First-principles data

iron diantimonide (I4/mcm, tetragonal) by DFT (r2SCAN) (remark: doubtful) => lowest zone-center optical phonon frequency (negative if imaginary) 69.77 cm-1
La2Mg3Ba (P4/mmm, tetragonal), -1.5% [110] uniaxial strain by DFT (r2SCAN) => DOS within ~0.2 eV of EF 0.903 states/eV per atom, strain energy per atom 0.972 meV atom⁻¹, axial stress under uniaxial loading (tensile positive) -0.652 GPa
AlB2-type magnesium diboride, +1.5% [11-20] uniaxial strain by DFT (r2SCAN) => DOS within ~0.2 eV of EF 0.221 states/eV per atom, mean Fermi velocity ⟨vF⟩ 8.660 10⁵ m/s, strain energy per atom 3.034 meV atom⁻¹, axial stress under uniaxial loading (tensile positive) 6.565 GPa
Fe3MgSn2 (P6/mmm) by HSE12s => calculated band gap Eg 0.0 eV